Task: estimate the r2SCAN+rVV10 result for a slab of Pca2_1 Hf0.5Zr0.5O2(111) in contact on both sides with the (111) surface of short-circuited iridium electrodes (6 cation planes thick, ordered alloy, fcc Ir strained to fit the film, abrupt single-domain model, polarization counted from cubic fluorite, with 1/2 O removed for each outermost cation at its top interface, polarized away from the top interface, at the interface that the polarization points away from) (remark: not checked against measurements).
Answer: number of contacts per unit area between film Zr and electrode Ir atoms 17.7 per nm², minimum distance between Zr in the film and Ir in the electrode 2.80 Å and mean separation of film Zr and electrode Ir atoms in contact across the interface 3.24 Å